Simulation summary

## monoclinic calcium dicarbide-II
r²SCAN results
remark: doubtful: it includes the strain energy of another functional's geometry
ΔE_f: -0.21 eV atom⁻¹
expt.: CaC2 (I4/mmm): formation enthalpy = -62.7 kJ/mol (298 K)

## Np1 Si3 (#123), ε_biax = +0.8% in the (001) plane
PBEsol+D3(BJ) results
net magnetization: 0.00 μB per atom

## MgZn2Cl6 (C2/m), -2.25% biaxial strain in the (001) plane
rVV10 results
energy relative to the unstrained structure: 3.761 meV/atom
mean in-plane stress σ_∥ (positive = tensile): -1.214 GPa

## CaLa2TiO6 (R-3), on the lattice of CaLa2ZrO6
r²SCAN results
theoretical minimum direct energy gap: 3.599 eV

## Mn1 S4 Si1 Tl2 (#121)
PBEsol results
m_e*: 0.31 m_0

## rhombohedral BiAlO3 (#161), ε_biax = -0.5% in the (11-20) plane
HSE06 results
theoretical VBM–CBM gap: 4.14 eV

## CrFeIr2 (Pmmm), +3% biaxial strain in the (001) plane
HISS results
remark: doubtful: the run may have ended in a false, metastable or unconverged electronic or spin state
net magnetization: 1.11 μB per atom

## Au3 Mo2 Ni3 (#59), lattice fixed to that of Mo2Pd3Au3
r²SCAN results
net magnetization: 0.37 μB per atom